ordered In0.5Ga0.5P (space group P4/mmm) by DFT-HSE06 => InP–GaP mixing energy (Fm-3m endmembers as reference) 53.02 meV atom⁻¹